Si dangling bond back-bonded to two C and one O near the SiO2/3C-SiC(001) interface, 0.8 Å into the 3C-SiC from interface 2, total charge 0, reaction: Si• + H2 → Si-H + H by LC-ωPBE (remark: one path at one site in one model; the same calculation in HSE06 missed its lab check) => relative energy of the initial state (zero: separated neutral dangling bond and H2 gas molecule) 0.05 eV, transition-state energy relative to the isolated neutral dangling bond and gas-phase H2 1.30 eV, final-state energy, E_FS, with the bare neutral dangling bond and H2 in the gas phase as the energy zero 1.09 eV, reaction energy referenced to isolated reactants, with the products fully separated 1.06 eV